bare tungsten(110), bis(ethylcyclopentadienyl)ruthenium adsorbed on a full inhibitor layer of aniline (bound by aniline → C6H6N* + ½ H2; 2.7 per nm²), A = 1.48 nm², P = 10 Pa | transition-state theory on rev-vdW-DF2//r²SCAN+rVV10 (remark: not checked against measurements; with estimated vibrations) | log10 θ_mol,eq (fractional, non-reactive) at 250 °C -6.8
amorphous HfO2 surface with 6.7 OH per nm², after dissociative adsorption Mo(cht)(CO)3 → Mo(cht)(CO)2* + CO, H2 adsorbed, A = 1.19 nm², P = 10 Pa | transition-state theory on optB88-vdW//r²SCAN+rVV10 (remark: not checked against measurements; one patch of a glass that a learned potential made; the precursor's own reaction is doubtful; the reference surface relaxed to a lower form) | log10 θ_mol,eq (fractional, non-reactive) at 250 °C -7.7
bare copper(111), Si2Cl6 adsorbed on a full inhibitor layer of aniline (bound by aniline → C6H6N* + ½ H2; 5.4 per nm²), A = 1.48 nm², P = 10 Pa | transition-state theory on rev-vdW-DF2//r²SCAN+rVV10 (remark: not checked against measurements; with estimated vibrations) | log10 θ_mol,eq (fractional, non-reactive) at 400 °C -11.4
amorphous SiO2 surface bearing 4.1 OH groups per nm², H2 adsorbed on a full inhibitor layer of dichlorodimethylsilane (bound by SiMe2Cl2 + H* → SiC2H6Cl* + HCl; 2.8 per nm²), A = 1.45 nm², P = 10 Pa | transition-state theory on HSE06-D3(BJ)//r²SCAN+rVV10 (remark: r2SCAN+rVV10 missed its lab check on layers' densities and losses; one patch of a glass that a learned potential made; the slab has a lower form) | log10 θ_mol,eq (fractional, non-reactive) at 250 °C -7.5